{"formula": "trigonal Cs₂La₂SSe₃", "sg": "No. 156", "case": "(0001) in-plane biaxial strain of -0.75%", "xc": "HSE12", "computed VBM–CBM gap [eV]": 3.2}
{"formula": "orthorhombic TaMoAs₂", "sg": "No. 44", "case": "(100) in-plane biaxial strain of +1%", "xc": "DFT-HSE06", "density of states within about 0.2 eV of the Fermi energy [states/eV per atom]": 0.273, "⟨v_F⟩ [10⁵ m/s]": 5.714}
{"formula": "triclinic Ru₃As₇P₅", "sg": "No. 1", "case": "+3% [010] uniaxial strain", "xc": "DFT-HSE06", "computed lowest direct band-gap energy E_dir [eV]": 1.795}
{"formula": "Sr2ZnNAs", "sg": "P21/m", "xc": "DFT-PBEsol", "mean atomic volume [Å³ per atom]": 22}
{"formula": "monoclinic La₂NiIr", "sg": "No. 8", "xc": "optB88-vdW", "density of states within about 0.4 eV of the Fermi energy [states/eV per atom]": 1.057, "enthalpy of mixing ΔH_mix from the R3̄m end members LaIr and LaNi [meV/atom]": -54.48}
{"formula": "trigonal RaMgPH", "sg": "No. 156", "xc": "DFT-PBEsol", "static relative permittivity": 15}
{"formula": "hexagonal ZrIrAl", "sg": "No. 194", "xc": "DFT-PBEsol", "remark": "without LO-TO splitting", "highest Γ-point phonon frequency [cm^-1]": 344}
{"formula": "CoAgSn4", "sg": "P4/mmm", "xc": "MACE-MPA-0 (machine-learned potential)", "elastic modulus C44 [GPa]": 16.15, "Poisson's ratio ν_H in the Hill approximation": 0.353, "longitudinal acoustic velocity (polycrystalline average) [km s⁻¹]": 3.532, "isotropic aggregate V_S [km s⁻¹]": 1.684, "Debye characteristic temperature from elastic data [K]": 198.0}
{"formula": "rhombohedral CaLuSeS", "sg": "No. 160", "xc": "DFT-HSE06", "lowest zone-centre optic mode frequency (negative when imaginary) [cm^-1]": 134.3}
{"formula": "rhombohedral LuCoH₆", "sg": "No. 166", "xc": "GAM", "B_0 [GPa]": 73}
{"formula": "IrWO5", "sg": "I4mm", "xc": "PET-OMat-S (machine-learned potential)", "mean atomic volume [Å³ per atom]": 18}
{"formula": "tetragonal Al₄PAsSb₂", "sg": "No. 115", "xc": "SCAN+rVV10", "enthalpy of formation [eV per atom]": -0.4}
{"formula": "rhombohedral Cs₃Ga₃Sb₂AsH₃", "sg": "No. 146", "xc": "DFT-PBEsol", "conduction-band effective mass [m_0]": 0.07}
{"formula": "cubic CsRbAuI", "sg": "No. 216", "xc": "DFT-PBEsol", "enthalpy of formation [eV per atom]": -0.9}
{"formula": "monoclinic scandium niobate", "sg": "No. 12", "xc": "DFT-PBEsol", "mean atomic volume [Å³ per atom]": 14}
{"formula": "NbInGa", "sg": "Cmcm", "xc": "PET-OMAD-S (machine-learned potential)", "G_VRH [GPa]": 58.13, "polycrystalline Young's modulus (Hill) [GPa]": 150.1, "Poisson's ratio ν_H in the Hill approximation": 0.291, "longitudinal acoustic velocity (polycrystalline average) [km s⁻¹]": 4.812, "isotropic aggregate V_S [km s⁻¹]": 2.613, "Debye characteristic temperature from elastic data [K]": 330.9}